hybrid DFT (HSE06) predicts that near-interfacial V_O defect containing 2 added H atoms, a-HfO₂ on a-SiO₂ (2.0 angstroms inside the HfO₂ (amorphous) from interface 1) (remark: one site in one model; a metastable level; this method missed its lab check) has a transition level above valence band of amorphous HfO2 (+2/+1) of 4.89 eV and a transition level above valence band of amorphous HfO2 (+1/0) of 2.44 eV.